crystal & case & method & remark & alloy formation energy referenced to the corresponding PbSnS2 and PbSnSe2 sheets [meV atom⁻¹] \\
\hline
ordered PbSnSe1.5S0.5 & two-dimensional structure & PW91 & doubtful: it includes the strain energy of another functional's geometry & 14.37 \\
PbSnSeS & two-dimensional structure & PW91 & doubtful: it includes the strain energy of another functional's geometry & 10.91 \\